Computed values

With LAK on r²SCAN geometries, we obtain for an O atom (bonded to 2 In and 1 Ga; 2.76 Å from the defect) at an O vacancy holding one H (charge +1; as H on metal; the missing O was bonded to 3 In and 1 Ga; nearest metals Ga at 1.9 Å, In at 2.5 Å, In at 2.5 Å, In at 2.6 Å and Ga at 3.3 Å) in low-density amorphous structure of InGaZnO₄ at 5.53 grams per cubic centimetre (remark: such values missed their lab check; a learned potential made the glass) a ¹⁷O NMR quadrupolar coupling parameter C_Q of 6.22 MHz.